zinc-blende magnesium selenide
functional: the relaxation of a second structure type (r²SCAN+rVV10)
calculated change of the functional's gap to the rock-salt form: -0.84 eV
change of volume to the rock-salt form: -22.1 %